Crystal	Space group	Case	Method	Remark	Result
trigonal calcium arsenide(10-10) surface	No. 164	outermost layer half a layer of Ca, subsurface CaAs, from the bulk band edges	r2SCAN+rVV10	-	ionization potential 3.3 eV
orthorhombic CsSmSiS₄(001) surface	No. 19	outermost layer Cs, subsurface S, from the bulk band edges	HSE	4f levels left out	electron affinity 0.6 eV
magnesium oxide	-	Ga_{Mg}–Ga_{Mg} complex	HSE	-	net spin moment (charge +2) 0 μB; net spin moment (charge 0) 0 μB; net spin moment (charge -2) 0 μB
cubic VIrGe(100) surface	No. 216	outermost layer half a layer of Ir, subsurface VGe, from the bulk band edges	r²SCAN	-	electron affinity 4.2 eV